Computed values

We ran DD-RSH-CAM on Li in an interstitial position in monoclinic As2Se3 and found that its shortest Li–Se separation, defect charge +1 is 2.64 Å.